Calculated properties

According to HSE06, In5AlAsP5 in R3 has an energy relative to the composition-weighted average of In5AlAs6 and In5AlP6 in their R3 forms of 2.920 meV/atom.